According to HSE06, hexagonal Cs$_2$RbBi (P6$_3$/mmc, No. 194) has a calculated least direct gap of 0.58 eV, a calculated band gap with spin-orbit coupling of 0.09 eV and a calculated least direct gap with spin-orbit coupling of 0.09 eV.

According to r2SCAN, orthorhombic Ag$_3$Au$_4$ (Immm, No. 71) has a shear modulus of 28.2 GPa, a Young's modulus of 78.9 GPa, a Poisson ratio of 0.40, a density of 15.2 g/cm³, a hydrostatic bulk modulus of 131 GPa and a universal anisotropy index of 0.96.